compound, space group, method, result
Ca2NbVO6, #2, r²SCAN+U, me* (13° from [1−10]) 0.55 m_0; me* (13° from [110]) 0.59 m_0
La8CoIrPt2, #10, r²SCAN, average volume per atom 32 A^3/atom
CsCu2Sc3Te6, C2/m, r²SCAN+rVV10, elastic constant C11 74.8 GPa; elastic constant C12 18.0 GPa; elastic constant C13 23.0 GPa; elastic constant C22 79.5 GPa; elastic constant C23 21.1 GPa; elastic constant C33 70.4 GPa
Sc6NbAl5, #71, r²SCAN, bulk modulus B0 85 GPa
LaPdAuGa2, #129, r²SCAN, DOS(EF) 0.52 per eV per atom
Cs3Ca2PbF9, P-3m1, r²SCAN, formation enthalpy -3.4 eV per atom
Ba4Bi2O9, P-1, HSE, calculated direct gap Eg^dir 2.23 eV; calculated E_gap with SO coupling 2.25 eV; calculated Eg^dir (with SOC) 2.26 eV
AgSn3Se4, #65, r²SCAN+rVV10, ⟨q_Bader⟩(Ag) 0.39 e; ⟨q_Bader⟩(Sn) 0.96 e; ⟨q_Bader⟩(Se) -0.82 e